DFT results

non-crystalline In-Ga oxide of metal composition In:Ga = 1:5, O atom (bonded to 1 In and 2 Ga; 3.58 Å from the defect) at an O vacancy holding two H (charge 0; as two H on metals; the missing O was bonded to 1 In and 2 Ga; nearest metals Ga at 1.6 Å, Ga at 2.1 Å, In at 2.4 Å, Ga at 3.2 Å and Ga at 3.6 Å) | DFT (r2SCAN) (remark: not checked against measurements; a learned potential made the glass; with the core hole its sign may differ) | initial-state O 1s binding energy relative to the average for oxygen in the defect-free film -0.47 eV | ΔEB(O 1s, initial state) with respect to the same site in the defect-free cell -0.01 eV